According to rVV10, C₂₀H₁₆ (P1̄) (P = 1.5 GPa) (remark: doubtful: the cell isn't fully relaxed) has an effective mass of electrons of 3.55 m0.
At the MACE-MPA-0 (machine-learned potential) level, ordered PbZnSe₀.₅Te₁.₅ (P4̄m2) shows a V/N of 36.0 Å3/atom.